At the r²SCAN+SOC level, Hf1 Nb1 Rh6 [P4/mmm, no. 123] shows an E_f of -0.69 eV/atom. At the r²SCAN+SOC level, Ag1 Ga1 Se4 Si1 [I4̄, no. 82] shows a hole effective mass (harmonic mean over directions) of 0.889 m₀.